Task: estimate the DFT-LDA result for the (010) surface of Sc6SiSe5 (space group C2/m) (17.2 Å film).
Answer: near-Fermi-level density of states (DOS, window half-width ≈ 0.2 eV) 0.582 states/eV per atom

Q: What does hybrid DFT (HSE06) give for a neutral Al-on-Pt antisite (AlPt) in Al4NiPtCo2 (space group R-3m) (32-atom supercell, referenced to the pure elements) (remark: doubtful: it includes the strain energy of another functional's geometry)?
A: The E_f is 3.54 eV.

Q: What does DFT (PBEsol) give for the (10-10) CrHfP surface (space group P-62m) (thickness t = 22.7 Å)?
A: The calculated Eg is 0.00 eV.

Q: What does DFT (PBEsol) give for neutral interstitial Cu (Cu_i) in MnSb4Se7 (space group C2/m) (36-atom supercell, referenced to the pure elements) (remark: not the ground state)?
A: The E_f is 0.67 eV.

Q: What does TM give for the neutral Au vacancy (VAu) (site 2 of 2) in BiAu3Pd12 (space group P4/mmm) (32-atom supercell, referenced to the pure elements) (remark: doubtful: it includes the strain energy of another functional's geometry)?
A: The E_f is 2.08 eV.

Q: What does r²SCAN+SOC give for the (100) Pt2Rh5 surface (space group I4/mmm) (thickness t = 6.7 Å)?
A: The vacuum work function is 4.72 eV.

Task: estimate the DFT (PBEsol) result for the (10-11) Sn4Ni2Pd surface (space group R-3m) (thickness t = 10.6 Å).
Answer: surface formation energy 1.03 J/m²

Task: estimate the DFT (r2SCAN) result for the (010) Ga2Co surface (space group Fddd) (thickness t = 6.5 Å).
Answer: average nearest-neighbour interatomic distance 2.366 Å, geometric slab thickness excluding atomic radii 5.838 Å and smallest interatomic separation 2.307 Å

Task: estimate the DFT (PBEsol) result for the (001) BiCuSrS3 surface (space group P21/m) (thickness t = 8.4 Å).
Answer: ionization energy 4.67 eV

Task: estimate the PBEsol+DMFT result for La3Pt2Pd2Ge4 (space group Immm).
Answer: largest long-lived d-shell local moment in the paramagnetic state 0.027 μ_B and max. d-shell μ_inst 0.760 μ_B

Q: What does DFT (r2SCAN) give for a neutral P-on-As antisite (PAs) (next to 2 Nb and 4 Ta) in ordered Ta0.5Nb0.5As0.5P0.5 (space group P1) (24-atom simulation cell)?
A: The near-Fermi-level density of states (DOS, window half-width ≈ 0.4 eV) is 0.198 states/eV per atom.

Q: What does DFT (r2SCAN) give for a H dopant on an O site (HO) (site 4 of 4) in ZnBa2Si2O7 (space group C2/c) (on 1 of 14 sublattice sites)?
A: The M_tot per cell is 1 μ_B and the maximum local spin moment is 0.108 μ_B.

Task: estimate the DFT (r2SCAN) result for a Pb dopant on an In site (PbIn) in InAuMg2 (space group P4/mmm) (on 1 of 8 sublattice sites) (remark: doubtful: the k-mesh, or the interpolation on it, may be too coarse).
Answer: a-axis length 3.327 Å and c 7.302 Å

Q: What does r²SCAN+rVV10 give for a Mn dopant on a Ni site (MnNi) in Ga5Ni (space group I4/mcm) (on 1 of 4 sublattice sites) (remark: doubtful)?
A: The substitution energy E_sub is 1.15 eV.

Q: What does DFT (PBEsol) give for neutral interstitial H (H_i) in Mn6N (space group C2/m) (supercell size: 28 atoms, chemical potential limit: Mn-rich) (remark: doubtful: the cells may be in different spin or electronic states, so their differences needn't come from the stated change)?
A: The E_f is 0.25 eV.

Q: What does DFT (PBEsol) give for a P dopant on a N site (PN) (next to 6 Ta) in MoTa2N3 (space group P-6m2) (on 1 of 12 sublattice sites)?
A: The substitution energy E_sub is 3.08 eV.